| crystal | space group | system | theory | remark | result |
|---|---|---|---|---|---|
| orthorhombic ZrSi | Cmcm, no. 63 | off-center substitutional Si at the Zr site | r2SCAN + dilute-defect thermodynamics | not checked against measurements | effective defect formation energy in the stoichiometric compound at low temperature 3.24 eV |
| orthorhombic Rh₃Te₂ | Cmcm, no. 63 | r2SCAN structure, axes a < c < b | HSE06 | - | specific Sharvin conductance, (001) plane 0.389 ×10¹⁵ S/m²; specific Sharvin conductance, (100) plane 0.629 ×10¹⁵ S/m²; specific Sharvin conductance, (010) plane 0.377 ×10¹⁵ S/m²; specific Sharvin conductance, (110) plane 0.608 ×10¹⁵ S/m²; specific Sharvin conductance, (101) plane 0.580 ×10¹⁵ S/m²; specific Sharvin conductance, (011) plane 0.378 ×10¹⁵ S/m² |
| cubic Rh | Fm3̄m, no. 225 | isolated 0.66 nm thick (111) slab, 3 atomic layers, with 8 O atoms/nm² adsorbed in an ordered layer on the top face, 300 K, current along [10-1] | RPBE on rescaled r2SCAN geometries | not checked against measurements; functionals differ widely on its moments | conductance per unit width in the ballistic limit 12.0 G₀/nm; ballistic Landauer conductance per cross-sectional area G/A 1.39 ×10¹⁵ S/m²; (G_bal/A)/(G_bal/A)_bulk 0.614; σ/σ_bulk (same constant τ) 0.346; relative contribution of the majority spin channel to the total ballistic conductance 52 %; G_bal/G_bal,clean along the same crystal direction 0.684 |
| Li2IrIn | F-43m | - | HSE06 | not checked against measurements | ρλ at constant λ 11.3 ×10⁻¹⁶ Ω m² |
| lithium–barium neutral-atom pair in isolation | - | lowest electronic state found, head-on collision, by centre-of-mass energy | scalar-relativistic PBE0 | not checked against measurements | r_min at 1000 eV 0.3453 Å; r_min at 3000 eV 0.2105 Å |
| amorphous Ga-Zn-O with Ga:Zn = 1:2 | - | O atom (neighbours Zn at 1.91 Å (which has 3 O), Zn at 1.93 Å (4 O), Zn at 1.98 Å (4 O), Zn at 2.02 Å (4 O); 3.24 Å from the defect) at an O vacancy (charge +1; the missing O was bonded to 4 Zn; nearest metals Zn at 1.8 Å, Zn at 2.0 Å, Zn at 2.1 Å, Ga at 2.9 Å and Zn at 3.0 Å) | r2SCAN | a learned potential made the glass; this form is never the stable one in HSE06 | site-projected s spin magnetisation (PAW sphere) 0.002 electrons; p component of the local spin magnetization in the PAW sphere 0.038 electrons |
| I adsorbed on clean Cu(111), coverage 13.7 nm⁻² | - | 0.66 nm² cell | r2SCAN+rVV10 | a rebuilt layer, which a real surface needn't reach; r2SCAN+rVV10's magnetism here may be an artefact | Q_Bader (mean) of added I bound to 2 Cu -0.32 e; d_I-Cu (avg.), added I bound to 2 Cu 2.525 Å |
| additional F atom in a-Ta₂N | - | in one cell, at the most stable site, with nearby atoms Ta 2.14, Ta 2.16, Ta 2.21 Å away, without zero-point energy | r2SCAN | not checked against measurements; a cell of the glass isn't fully settled; a most stable site has a host atom moved to another place, and a lower one may have been missed; a learned potential made the glass | dissolution energy per atom from gaseous F₂ at the most stable site -4.34 eV |
| OH/NH-terminated β-Si₃N₄(0001) (6.0 OH nm⁻², 6.0 NH nm⁻²) | - | band of the bend of NH bonded to two Si (mixed with the antisymmetric Si-N stretch of NH bonded to two Si; the higher in wavenumber of 2 such; 9 modes per cell), 1.5 nm² cell | r2SCAN+rVV10 | such values missed their lab check in r2SCAN+rVV10 | harmonic frequency ω of the band's lowest-frequency mode 1186 cm⁻¹; ω_harm (highest mode of the band) 1234 cm⁻¹; harmonic infrared absorption frequency for surface-normal polarisation 1234 cm⁻¹; harmonic vibrational wavenumber for polarisation in the surface plane 1188 cm⁻¹ |
| cobalt–molybdenum neutral-atom pair in isolation | - | lowest electronic state found, head-on collision, by centre-of-mass energy | scalar-relativistic ωB97M-V | not checked against measurements | r_min at 1000 eV 0.599 Å; r_min at 3000 eV 0.420 Å |
| H2 adsorbed on Ru(0001) precovered with 6.9 Cl per nm² | - | 1.02 nm² cell | RPBE//rev-vdW-DF2 | the same calculation in rev-vdW-DF2 missed its lab check on clean surfaces; it may split as it lands; it binds differently on the clean surface | change in adsorption energy relative to the clean surface (positive = weaker binding) 0.30 eV |
| F on O's site in amorphous In-Ga oxide (In:Ga = 1:5) | - | at an O site originally bonded to Ga at 1.91 Å, Ga at 2.06 Å, Ga at 2.07 Å, In at 2.33 Å | HSE06 | a learned potential made the glass; not checked against measurements; one site in one model | energy of reaction of ½F₂ with the oxygen vacancy of charge 0 to give a filled site of charge +1 (Fermi level at the bottom of the conduction band, negative if energetically favourable) -4.39 eV; energy of reaction of ½F₂ with the oxygen vacancy of charge +2 to give a filled site of charge +1 (Fermi level at the bottom of the conduction band, negative if energetically favourable) -4.71 eV |
| P in place of one Si atom 5.0 Å below the Ni/Si-terminated NiSi(010) surface | - | axes b < a < c | BEEF-vdW on rescaled rev-vdW-DF2 geometries | the same calculation in rev-vdW-DF2 missed its lab check on pure metals | substitution energy of P for Si (P referenced to gas-phase PH₃ minus 3/2 H₂, Si to solid Si) -0.02 eV |
| rock salt GaN with O on 6.25% of the anion sites and compensating vacancies on 2.08% of the cation sites | - | stress-free, Ga47N45O3 cell | LDA | not checked against measurements | lattice constant a 4.183 Å |
| bimolecular gas-phase exchange ZrF₄ + AlH(CH₃)₂ → ZrHF₃ + Al(CH₃)₂F | - | - | collision-limit rate theory on PBE0-D3(BJ)//ωB97X-D3(BJ) | not checked against measurements; no saddle was found, and the real rate may be far lower; the pair may be trapped as a complex | log10 of an upper bound on the high-pressure-limit rate coefficient in cm³ molecule⁻¹ s⁻¹ at 100 °C -12.5; log10 of an upper bound on the high-pressure-limit rate coefficient in cm³ molecule⁻¹ s⁻¹ at 200 °C -11.7; log10 of an upper bound on the high-pressure-limit rate coefficient in cm³ molecule⁻¹ s⁻¹ at 300 °C -11.1; log10 of an upper bound on the high-pressure-limit rate coefficient in cm³ molecule⁻¹ s⁻¹ at 400 °C -10.7 |
| H-covered Si(110) surface | - | gain peak (mostly the Si-H stretch of SiH bonded to Ge and two Si) in the infrared difference spectrum (after less before, reacting groups only, field normal to the surface, 20 cm-1 line width) of the step H* + H* → H2(g) (at two bonded surface atoms (Si-H and Ge-H)), 1.3 nm² cell | r2SCAN+rVV10 | not checked against measurements; this method's intensities are noisy on Si and Ge, and weak ones by twofold or more; the product may have lower forms | increase in IIR per cell, reported as one line of the same peak amplitude 11 km/mol |
| (101) face of alpha-cristobalite SiO₂ carrying 4.9 hydroxyls per square nanometre as single silanols | - | N atom (in C3H10NOSi; bonded to 2 C and Si; accepting an H bond from O) of the adsorbed product of the step O-SiMe2(NMe2)* + H2O → O-SiMe(NMe2)(OH)* + CH4 (earlier: SiMe2(NMe2)2 binds at O-H and loses NMe2 as HNMe2), coverage 0.61 per nm² | r2SCAN on r2SCAN+rVV10 geometries | the product may have lower forms | ground-state Bader charge of N -1.53 e; Q_Bader of N (final state, incl. core-hole charge) -1.32 e; increase in the adsorbate's Bader electron population with the core hole (an overestimate of the charge transfer) 0.11 |
| a-InGaZnO (In:Ga:Zn = 2:1:2) | - | In atom (bonded to 6 O; 3.38 Å from the defect) at interstitial H (charge -1; as a hydroxyl; nearest metals Ga at 2.3 Å, In at 2.4 Å, Zn at 2.7 Å, In at 2.7 Å and Zn at 2.8 Å) | HSE06 on r2SCAN geometries | such values missed their lab check, which had only other elements; a learned potential made the glass; it may ionize in a larger cell; metals trap two of the electrons, and in HSE06 such forms are almost never as stable as charge +1 | quadrupole coupling constant C_Q of ¹¹⁵In 154 MHz |
| clean (100)-oriented TiN surface | - | reaction [C4H10O3P]* + Ru(PhEt)(Et-chd) → [C4H10O3P]Ru(PhEt)* + Et-chd (Ru(PhEt)(Et-chd) = (1-ethyl-1,4-cyclohexadiene)(ethylbenzene)ruthenium) at a full inhibitor layer of butylphosphonic acid (bound by BuPO3H2 → PC4H10O3* + ½ H2; 5.6 per nm²), 1.78 nm² cell | r2SCAN+rVV10 | not checked against measurements; from a constrained structure, not a true saddle; its electronic state is in doubt | transition-state energy relative to the adsorbed state 8.93 eV |
| magnesium–bismuth neutral-atom pair in isolation | - | lowest electronic state found, relative to the separate atoms | scalar-relativistic Hartree-Fock | not checked against measurements; lacks spin-orbit coupling, which matters here | two-body interaction energy at 1.6 Å separation 15.23 eV; two-body interaction energy at 1.8 Å separation 8.034 eV; two-body interaction energy at 2 Å separation 4.221 eV; two-body interaction energy at 2.2 Å separation 2.209 eV; two-body interaction energy at 2.4 Å separation 0.908 eV; two-body interaction energy at 2.6 Å separation 0.283 eV |
| orthorhombic ZrO₂ | Pca2₁, no. 29 | Si-for-O substitution (Si_{O}), on the 4a site with 3 Zr + 1 O neighbours at a mean 2.23 Å, in the growth that favours it most, with chemical potentials relative to the elements of -0.07 eV for Si and -4.64 eV for O | r2SCAN with HSE06 band edges | not checked against measurements | charge-state +4 formation energy (EF at the VB maximum) -9.09 eV; charge-state +3 formation energy (EF at the VB maximum) -5.43 eV; charge-state +2 formation energy (EF at the VB maximum) -2.28 eV; charge-state +1 formation energy (EF at the VB maximum) 1.56 eV; charge-state 0 formation energy (EF at the VB maximum) 5.44 eV; charge-state -1 formation energy (EF at the VB maximum) 10.10 eV |
| monoclinic HfO₂ | - | Ag-for-Hf substitution (Ag_{Hf}), net spin 0 μB at charge +1 and 1 μB at charge 0 | HISS | one charge is never the lowest (negative U) | ΔQ (+1/0) 4.63 amu^½ Å; max. atomic displacement, +1/0 0.69 Å |
| wurtzite GaN with Lu on 4.17% of the cation sites | - | stress-free, one quasi-random Ga46Lu2N48 cell, single domain | r2SCAN | the same calculation in r2SCAN+rVV10 missed its lab check | piezoelectric strain constant d33 3.0 pm/V; piezoelectric strain constant d31 -1.5 pm/V; piezoelectric strain constant d15 -3.1 pm/V; film piezoelectric modulus d33,f under substrate clamping, along c 2.19 pm/V |
| B/P co-doped amorphous silica (3 B and 2 P per 14 Si, Si₂₈B₆P₄O₇₅ supercell) | - | reaction B-O + HF → B-F + H-O of one molecule with one B-O bond, at one 1.35 Å bond picked for a low product, with the attacked B bonded to 3 O, and the leaving O to 1 B and 1 Si at an angle of 134° to the bond | r2SCAN+rVV10 | barely checked against measurements; the glass is a bond-switching model; probably about 0.2 eV too low, to judge by coupled cluster on molecules; the attacked bond doesn't fully break | E(TS) − E(free molecule) − E(empty glass) 0.65 eV; activation barrier ΔE‡ referenced to the molecule's most stable precursor state at the bond 1.14 eV |